{"compound": "Ag₃Al₃Cu₄", "space_group": "P3m1", "system": "+3% isotropic strain within the (0001) plane", "method": "DFT-r2SCAN", "strain normal to the (0001) plane [%]": -2.563}
{"compound": "Se₃TaTeW", "space_group": "P3m1", "system": "+2.4% isotropic strain within the (0001) plane", "method": "rev-vdW-DF2", "strain normal to the (0001) plane [%]": -1.092}
{"compound": "MoS₂Te₂Ti", "space_group": "P6̄m2", "system": "+1.5% isotropic strain within the (0001) plane", "method": "PBE+D3(BJ)", "strain normal to the (0001) plane [%]": -0.871}
{"compound": "MoTe₄Ti", "space_group": "P6̄m2", "system": "-1.2% isotropic strain within the (0001) plane", "method": "rVV10", "strain normal to the (0001) plane [%]": 0.966}
{"compound": "Se₂Te₅Zn₇", "space_group": "R3m", "system": "-1.6% isotropic strain within the (0001) plane", "method": "DFT-PBE", "strain normal to the (0001) plane [%]": 0.951}
{"compound": "Mn2SeTe", "space_group": "P-6m2", "system": "-1.2% biaxial strain in the (0001) plane", "method": "DFT-PBE", "strain normal to the (0001) plane [%]": 0.923}
{"compound": "Al2AsSb", "space_group": "R3m", "system": "+0.5% biaxial strain in the (0001) plane", "method": "DFT-PBEsol", "strain normal to the (0001) plane [%]": -0.275}
{"compound": "AlGaP₂", "space_group": "P3m1", "system": "-2% isotropic strain within the (0001) plane", "method": "DFT-PBE", "strain normal to the (0001) plane [%]": 0.895}